Computed values

## Ru2Ni2Cu3 (R3m), (11-20) surface plane, 5.1-Å-thick slab
HSE06 results
remark: doubtful: it includes the strain energy of another functional's geometry
E_surf: 2.16 J m⁻²

## PtSbAs (P2_1/c), (001) surface plane, 6.3-Å-thick slab
SevenNet-l3i5 (machine-learned potential) results
E_surf: 0.58 J m⁻²